Calculated properties

According to r2SCAN+rVV10 shifted to the HSE06 gap, Cl5 Cs1 Li1 Y1 (C2/c, no. 15) has a refractive index at long wavelengths of 1.64, an electronic permittivity of 2.70, a refractive index at 589 nm of 1.66, a birefringence at long wavelengths of 0.023, a birefringence at 589 nm of 0.025 and a Abbe number of 43. According to r2SCAN+rVV10 shifted to the HSE06 gap, Fr2BeTe2 (Ibam) has a refractive index at long wavelengths of 2.22, an electronic permittivity of 4.93, a refractive index at 589 nm of 2.37, a birefringence at long wavelengths of 0.087, a birefringence at 589 nm of 0.101 and a Abbe number of 9.8. At the r2SCAN+U shifted to the HSE06 gap level, Mn3 Nb1 O16 P4 (P1, no. 1) shows a refractive index at long wavelengths of 1.88, an electronic permittivity of 3.54, a refractive index at 589 nm of 2.06, a birefringence at long wavelengths of 0.132, a birefringence at 589 nm of 0.305 and an onset of direct absorption at 1 per μm of 1.76 eV. According to r2SCAN+rVV10 shifted to the HSE06 gap, Br2 Cl6 Li3 Pa1 (C2/m, no. 12) has a refractive index at long wavelengths of 1.86, an electronic permittivity of 3.46, a refractive index at 589 nm of 1.94, a birefringence at long wavelengths of 0.043, a birefringence at 589 nm of 0.051 and an onset of direct absorption at 1 per μm of 2.66 eV. According to r2SCAN+U+rVV10 shifted to the HSE06 gap, Ag1 Br8 Cs1 Fe2 (P-3, no. 147) has a refractive index at long wavelengths of 2.03, an electronic permittivity of 4.12, a refractive index at 589 nm of 2.25, a birefringence at long wavelengths of 0.030, a birefringence at 589 nm of 0.087 and an onset of direct absorption at 1 per μm of 2.48 eV. At the r2SCAN+rVV10 shifted to the HSE06 gap level, Ag2 Mn1 P2 S6 (C2/c, no. 15) shows a refractive index at long wavelengths of 2.48, an electronic permittivity of 6.15, a refractive index at 589 nm of 2.61, a birefringence at long wavelengths of 0.322, a birefringence at 589 nm of 0.379 and a Abbe number of 15. At the r2SCAN+rVV10 shifted to the HSE06 gap level, BaSr2MnS4 (Cmcm) shows a refractive index at long wavelengths of 2.14, an electronic permittivity of 4.60, a refractive index at 589 nm of 2.24, a birefringence at long wavelengths of 0.029, a birefringence at 589 nm of 0.034 and a Abbe number of 16. At the r2SCAN shifted to the HSE06 gap level, Cs1 Cu1 F6 Rb1 (C2, no. 5) shows a refractive index at long wavelengths of 1.59, an electronic permittivity of 2.52, a refractive index at 589 nm of 1.68, a birefringence at long wavelengths of 0.019, a birefringence at 589 nm of 0.286 and an onset of direct absorption at 1 per μm of 2.02 eV. According to r2SCAN shifted to the HSE06 gap, Ag1 B1 O14 S4 (P21/c, no. 14) has a refractive index at long wavelengths of 1.56, an electronic permittivity of 2.42, a refractive index at 589 nm of 1.57, a birefringence at long wavelengths of 0.020, a birefringence at 589 nm of 0.021 and a Abbe number of 73. According to r2SCAN+rVV10 shifted to the HSE06 gap, actinium triiodide (AcI3) (P63/m, no. 176) has a refractive index at long wavelengths of 2.17, an electronic permittivity of 4.73, a refractive index at 589 nm of 2.26, a birefringence at long wavelengths of 0.042, a birefringence at 589 nm of 0.047 and a Abbe number of 19. According to r2SCAN shifted to the HSE06 gap, Ba1 Cu1 F6 Pd1 (C2, no. 5) has a refractive index at long wavelengths of 1.51, an electronic permittivity of 2.29, a refractive index at 589 nm of 1.53, a birefringence at long wavelengths of 0.043, a birefringence at 589 nm of 0.048 and a Abbe number of 57. According to r2SCAN shifted to the HSE06 gap, Ca2 In1 Ir1 O6 (P21/c, no. 14) has a refractive index at long wavelengths of 2.45, an electronic permittivity of 6.00, a refractive index at 589 nm of 2.46, a birefringence at long wavelengths of 0.156, a birefringence at 589 nm of 0.483 and an onset of direct absorption at 1 per μm of 1.44 eV. According to r2SCAN+rVV10 shifted to the HSE06 gap, Ce2 S2 Te1 (P-3m1, no. 164) has a refractive index at long wavelengths of 2.44, an electronic permittivity of 5.94, a refractive index at 589 nm of 2.58, a birefringence at long wavelengths of 0.030, a birefringence at 589 nm of 0.053 and an onset of direct absorption at 1 per μm of 2.66 eV. At the r2SCAN+U shifted to the HSE06 gap level, Li1 Mo2 O12 Y5 (Cm, no. 8) shows a refractive index at long wavelengths of 2.14, an electronic permittivity of 4.56, a refractive index at 589 nm of 2.22, a birefringence at long wavelengths of 0.125, a birefringence at 589 nm of 0.183 and an onset of direct absorption at 1 per μm of 1.94 eV. According to r2SCAN+U shifted to the HSE06 gap, Br8 Ce1 Li1 Sn2 (P2/m, no. 10) has a refractive index at long wavelengths of 1.99, an electronic permittivity of 3.95, a refractive index at 589 nm of 2.06, a birefringence at long wavelengths of 0.010, a birefringence at 589 nm of 0.014 and a Abbe number of 19. According to r2SCAN shifted to the HSE06 gap, F8 Ra1 Y2 (C2/m, no. 12) has a refractive index at long wavelengths of 1.55, an electronic permittivity of 2.40, a refractive index at 589 nm of 1.56, a birefringence at long wavelengths of 0.015, a birefringence at 589 nm of 0.016 and a Abbe number of 100.